At the DFT (r2SCAN) level, InP [F-43m] (in tension along [210], other stresses relaxed) shows a separation of the indium–phosphorus neighbours most extended by the load at 0% applied tensile strain of 2.558 Å, a separation of the indium–phosphorus neighbours most extended by the load at 1% applied tensile strain of 2.563 Å, a separation of the indium–phosphorus neighbours most extended by the load at 2.5% applied tensile strain of 2.572 Å, a separation of the indium–phosphorus neighbours most extended by the load at 5% applied tensile strain of 2.589 Å, a separation of the indium–phosphorus neighbours most extended by the load at 7.5% applied tensile strain of 2.609 Å and a separation of the indium–phosphorus neighbours most extended by the load at 10% applied tensile strain of 2.631 Å.